Computed values

Calculations on TiTaMo4 [Cmmm] with PET-MAD-S 1.6 (machine-learned potential) yield a shear modulus (VRH average) of 89.11 GPa, an isotropic Young's modulus in the Voigt–Reuss–Hill (VRH) scheme of 229.2 GPa, a Poisson's ratio (Voigt–Reuss–Hill average) of 0.286, a polycrystalline P-wave velocity of 5.328 km/s, a polycrystalline transverse sound velocity of 2.917 km/s and a θD from elastic constants of 382.8 K.
Calculations on alpha-bismuth iron oxide (-1.5% uniaxial strain along [0001]) with HSE06 yield a calculated minimum direct band gap of 3.478 eV and a maximum spin magnetic moment on a single atom of 4.064 μ_B. In the lab, unstrained BiFeO3 (R3c) shows an ordered moment of 3.8 μB (for Fe, approximate).
Calculations on rhombohedral Al2NP [R3m, rhombohedral] (-2.4% biaxial strain in the (0001) plane) with HSE06+D3(BJ) (remark: doubtful: the cell isn't fully relaxed) yield a mean atomic volume of 14 Å³ per atom.
Calculations on Ca4Po3Te [Pm-3m] with r2SCAN yield a unit cell dimension a of 6.499 Å, a crystal density of 5.534 g/cm^3, a ⟨dNN⟩ of 3.250 Å, a smallest first-neighbour distance of calcium of 3.250 Å and a largest Ca–ligand distance in the first coordination shell of 3.250 Å.
With PBEsol, we obtain for cubic Ti3W5 [Im-3m, cubic] a lowest optical-branch frequency at the BZ center (negative for an imaginary mode) of 115.8 cm^-1, a λep of 0.807 and an electronic mean free path at T = 300 K of 3.540 nm.
With RPA@r2SCAN, we obtain for orthorhombic Al3GaN4 [Amm2, orthorhombic] a mixing enthalpy with respect to P42/mnm GaN and P42/mnm AlN of 4.495 meV atom⁻¹.
With MACE-MPA-0 (machine-learned potential), we obtain for orthorhombic Ga4AlP4Sb [Imm2, orthorhombic] (-1% biaxial strain in the (001) plane) an energy relative to the unstrained structure of 1.539 meV atom⁻¹ and an avg. in-plane stress (+ = tension) of -1.105 GPa.
Calculations on Ba2Ag2Bi2Se5S [Pm] with HSE06 yield a crystal density of 6.426 g/cm^3, a ⟨dNN⟩ of 2.855 Å, a unit cell dimension a of 8.810 Å, a b-axis length of 4.285 Å, a unit-cell edge length c of 9.443 Å and an angle β between the conventional lattice vectors a and c of 104.5 °.
With r2SCAN, we obtain for CuAg2Al3S6 [C2] a mean atomic volume of 20 Å³ per atom.
Calculations on Sr6SnSiNF [F-43m] with r2SCAN yield a lowest optical-branch frequency at the BZ center (negative for an imaginary mode) of -37.78 cm^-1.
With r2SCAN, we obtain for monoclinic Pb4Ge2S3Se3 [C2/m, monoclinic] (remark: doubtful) an electron band mass of 0.21 m₀.
With HSE06, we obtain for orthorhombic MgZnSSe [Pmm2, orthorhombic] a calculated minimum direct band gap of 3.160 eV.
With HSE06, we obtain for monoclinic Mg2RuIn2Ga [C2/m, monoclinic] (remark: doubtful: the cell and its end members may not have kept one structure) a mixing enthalpy with respect to R-3m Mg2RuGa3 and R-3m Mg2RuIn3 of 20.45 meV atom⁻¹.
With PBEsol, we obtain for VTiSi2C4 [P3m1] (on the lattice of WTiSi2C4) a lowest optical-branch frequency at the BZ center (negative for an imaginary mode) of 91.29 cm^-1.
With r2SCAN, we obtain for trigonal Li3Lu2ScTe6 [P-31m, trigonal] a relative permittivity εr (electronic contribution, averaged over directions) of 8.327 and a mean long-wavelength refractive index of 2.886.
Calculations on tetragonal Ti3Au [P4/mmm, tetragonal] (+1% biaxial strain in the (001) plane) with r2SCAN yield a strain perpendicular to the (001) plane of -1.591 %.
Calculations on KAlSeTe [I212121] (+2.4% uniaxial strain along [010]) with PBEsol (remark: without LO-TO splitting) yield a maximum zone-center phonon frequency (no LO-TO splitting) of 373 cm^-1.
Calculations on rhombohedral Ni2Ag3 [R-3m, rhombohedral] with r2SCAN+rVV10 yield an electronic density of states near the Fermi level (within about 0.2 eV) of 0.759 states/eV per atom and a spin polarisation near the Fermi level of -62.51 %.
With HSE06, we obtain for hexagonal CsScO2 [P63/mmc, hexagonal] a bulk modulus of 101 GPa.
With LDA, we obtain for cubic KNa2Sb [Fm-3m, cubic] (+0.8% biaxial strain in the (001) plane) an energy relative to the unstrained structure of 0.313 meV atom⁻¹ and an avg. in-plane stress (+ = tension) of 0.317 GPa.
Calculations on trigonal Zr2SSeTe2 [P3m1, trigonal] (+0.5% uniaxial strain along [11-20]) with rev-vdW-DF2 yield a mean atomic volume of 27 Å³ per atom.
With rVV10, we obtain for trigonal PdPt3S8 [P-3m1, trigonal] an electronic density of states near the Fermi level (within about 0.4 eV) of 0.211 states/eV per atom, a highest zone-center phonon frequency of the computed cell of 324.9 cm^-1 and a mixing enthalpy with respect to P-3m1 PdS2 and P-3m1 PtS2 of 1.484 meV atom⁻¹.
Calculations on HgZnSSe [R3m] with r2SCAN yield an average lattice thermal conductivity at 300 K of 2.134 W/m·K, a lattice thermal conductivity perpendicular to the c axis at 300 K of 2.544 W/m·K, a κL along the c axis at 300 K of 1.314 W/m·K and a mean κ_lat of the monoisotopic crystal at T = 300 K of 2.161 W/m·K.
Calculations on cubic LiCaCoH6 [F-43m, cubic] (-2% biaxial strain in the (110) plane) with HSE06 yield a calculated band gap of 4.4 eV.
Calculations on KGaGe [P63/mmc] with SevenNet-0+D3(BJ) (machine-learned potential) yield a formation enthalpy of -0.2 eV per atom.
Calculations on orthorhombic Mo3C [Immm, orthorhombic] with r2SCAN yield a crystal density of 9.363 g/cm^3, a ⟨dNN⟩ of 2.096 Å, a unit cell dimension a of 2.904 Å, a b-axis length of 4.280 Å, a unit-cell edge length c of 8.557 Å and a mean distance between the molybdenum site and the 2 closest atoms of 2.101 Å.
Calculations on MgBiO3 [R-3] with r2SCAN+D4 yield an electron band mass of 0.68 m₀.
With LAK, we obtain for tetragonal LaAuZnGa2 [I-4m2, tetragonal] an electronic density of states near the Fermi level (within about 0.2 eV) of 0.336 states/eV per atom.
With r2SCAN, we obtain for orthorhombic Hf2ZrTaSi2 [Fmm2, orthorhombic] a unit cell dimension a of 5.181 Å, a b-axis length of 9.045 Å, a unit-cell edge length c of 9.207 Å, a crystal density of 10.55 g/cm^3 and a ⟨dNN⟩ of 2.694 Å.
Calculations on cubic SnSi7C8 [F-43m, cubic] with r2SCAN yield a lowest optical-branch frequency at the BZ center (negative for an imaginary mode) of 170.5 cm^-1, an average lattice thermal conductivity at 300 K of 151.7 W/m·K and a mean κ_lat of the monoisotopic crystal at T = 300 K of 188.9 W/m·K.
Calculations on PdC2 [Pa-3] with PBEsol yield a formation enthalpy of 1.1 eV per atom.
Calculations on cubic K6OTe2 [Fm-3m, cubic] with MS0 yield a formation enthalpy of -1.1 eV per atom.